Ge2NiPt in Pmn21, No. 31, under biaxial strain of +1% in the (001) plane by DFT-PBEsol → density of states within about 0.2 eV of the Fermi energy 0.303 states/eV per atom, E_strained − E_unstrained 1.683 meV/atom, average of the two in-plane principal stresses (tension taken as positive) 2.060 GPa
ordered ReS1.5Se0.5, sheet by DFT (LDA) → density of states within about 0.2 eV of the Fermi energy 0.255 states/eV per atom
L12 Ni3Mn in Pm-3m by DFT (r2SCAN) → density of states within about 0.2 eV of the Fermi energy 0.480 states/eV per atom, mean carrier speed at the Fermi energy 4.208 10⁵ m/s, degree of spin polarisation around E_F -34.04 %, VRH shear modulus G 95.91 GPa, E_VRH 245.6 GPa, elastic stiffness coefficient c11 257.8 GPa
CPbSnTa in P3m1, No. 156 by DFT-PBEsol → density of states within about 0.2 eV of the Fermi energy 0.889 states/eV per atom
GePt3Si in Cmcm, No. 63, (001) in-plane biaxial strain of -3%, no out-of-plane cell relaxation by DFT (r2SCAN) (remark: doubtful) → density of states within about 0.2 eV of the Fermi energy 0.294 states/eV per atom, E_strained − E_unstrained 39.93 meV/atom
TiNbCSi in R3m by DFT (r2SCAN) → density of states within about 0.2 eV of the Fermi energy 0.582 states/eV per atom, mean carrier speed at the Fermi energy 4.320 10⁵ m/s
HfMoN4W2 in P-3m1, No. 164, under biaxial strain of +1.2% in the (11-20) plane by DFT (r2SCAN) → density of states within about 0.2 eV of the Fermi energy 0.345 states/eV per atom, E_strained − E_unstrained 6.503 meV/atom, average of the two in-plane principal stresses (tension taken as positive) 8.491 GPa
PdTa in P4/nmm, No. 129 by DFT (LDA) → density of states within about 0.2 eV of the Fermi energy 0.563 states/eV per atom, mean carrier speed at the Fermi energy 4.455 10⁵ m/s
ScGaAs2 in R-3m by optB88-vdW → density of states within about 0.2 eV of the Fermi energy 0.466 states/eV per atom, mean carrier speed at the Fermi energy 4.734 10⁵ m/s
CHf5N4 in R-3m, No. 166 by DFT-PBE → density of states within about 0.2 eV of the Fermi energy 0.306 states/eV per atom
Cu3Ni in I4/mmm, No. 139, under uniaxial strain of -1% in the [100] direction by WC (remark: doubtful: the average over energy may be far from the value at the Fermi level itself, and can even change the other way) → density of states within about 0.2 eV of the Fermi energy 0.475 states/eV per atom
molybdenum(IV) telluride, sheet, uniaxial Δa/a_0 = +3%, with a the shortest lattice vector by DFT-PBE (remark: doubtful) → density of states within about 0.2 eV of the Fermi energy 0.143 states/eV per atom
HfSTe, sheet, +1.2% biaxial strain in its plane by DFT-PBEsol → density of states within about 0.2 eV of the Fermi energy 0.198 states/eV per atom, E_strained − E_unstrained 1.988 meV/atom, average in-plane stress (tensile positive) 0.848 N/m
Cu3Ni3Sn2 in R-3m, No. 166, under an applied pressure of 16 GPa by AM05 → density of states within about 0.2 eV of the Fermi energy 0.386 states/eV per atom
AuGaSSe in Cm, No. 8, under biaxial strain of +1% in the (001) plane by r²SCAN+D3(BJ) (remark: doubtful) → density of states within about 0.2 eV of the Fermi energy 0.091 states/eV per atom
1T-platinum(IV) selenide in P-3m1, No. 164, under biaxial strain of +3% in the (0001) plane by DFT-PBE → density of states within about 0.2 eV of the Fermi energy 0.255 states/eV per atom